Computed values

Q: What does DFT (r2SCAN) give for a Ga atom (bonded to 4 O at 1.82 to 1.89 Å) in amorphous InGaZnO4 (cooled at 3 K/ps) (defect-free, quenched sample 7) (remark: such values missed their lab check; a learned potential made the glass)?
A: The ⁷¹Ga quadrupole coupling C_Q (eQV_zz/h) is 15.8 MHz and the EFG asymmetry parameter η is 0.76.